First-principles data

1. Ca2Pt3Au3Al4 (Cmmm): DFT (PBEsol) elastic Debye temperature 299.2 K
2. NaIn2GaI4 (P2/m): DFT (PBEsol) elastic Debye temperature 130.1 K
3. BaPdH6 (R-3m): DFT (PBEsol) elastic Debye temperature 301.1 K
4. Hf3WO8 (Immm): DFT (PBEsol) elastic Debye temperature 426.9 K
5. CaSrF2 (R-3m): HSE06 hybrid DFT elastic Debye temperature 262.6 K
6. Ti2Si3C5 (R3m): DFT (PBEsol) elastic Debye temperature 734.6 K
7. Zr2RhAu (P4/mmm): DFT (PBEsol) elastic Debye temperature 217.5 K
8. Al4C2SSe (I-4): r2SCAN meta-GGA elastic Debye temperature 624.5 K
9. Sr2PdAg (R3m): DFT (PBEsol) elastic Debye temperature 140.5 K
10. GeSi4C5 (I-4m2): GFN1-xTB (tight binding) elastic Debye temperature 890.5 K
11. Ba2ScO3Cl (P4/nmm): DFT (PBEsol) elastic Debye temperature 342.7 K
12. BaSrY2Se6 (Cm): DFT (PBEsol) elastic Debye temperature 181.3 K
13. SrH4O2BrCl (Cm): DFT-LDA elastic Debye temperature 175.0 K
14. LiCu2AsS4 (I-42m): HSE06 hybrid DFT elastic Debye temperature 332.9 K
15. Sr2AuAg (P4/mmm): HSE06 hybrid DFT elastic Debye temperature 163.9 K
16. BaAl2Se4 (I422): DFT (PBEsol) elastic Debye temperature 227.5 K
17. InGa3Sb2As2 (R3m): DFT (PBEsol) elastic Debye temperature 261.8 K
18. CaLaCoGa (F-43m): DFT (PBEsol) (remark: not the ground state) elastic Debye temperature 215.7 K
19. VPt2Ag (P4/mmm): HSE06 hybrid DFT elastic Debye temperature 303.6 K
20. Ga3BNSb3 (Amm2): vdW-DF2 elastic Debye temperature 261.2 K
21. MgSc2HfO6 (R-3): HSEsol elastic Debye temperature 551.4 K
22. Ba4N2ClI (R-3m): DFT (PBEsol) elastic Debye temperature 205.2 K
23. GeO2 (Pna21): DFT (PBEsol) elastic Debye temperature 299.4 K; vs measured: GeO2 (tetragonal, P42/mnm): Debye temperature = 870 K
24. SrMg5N2Sb2 (I4/mmm): DFT (PBEsol) elastic Debye temperature 449.1 K
25. Zn7SeTe6 (R3m): DFT (PBEsol) elastic Debye temperature 229.6 K
26. VAu3 (P4/mmm): HSE06 hybrid DFT (remark: not the ground state; doubtful) elastic Debye temperature 213.4 K
27. GaAsO3 (R3m): DFT (PBEsol) elastic Debye temperature 294.2 K
28. PdCu2Ga (P4/mmm): HSE06 hybrid DFT elastic Debye temperature 306.5 K
29. Ba4Y3BiO10 (P1): r2SCAN meta-GGA elastic Debye temperature 230.8 K
30. SrAlSn (P-6m2): HSE06 hybrid DFT elastic Debye temperature 276.8 K
31. LiThNTe (R-3m): optPBE-vdW elastic Debye temperature 270.1 K
32. Hf2Pt2ZnHg (C2/m): HSE06 hybrid DFT elastic Debye temperature 264.8 K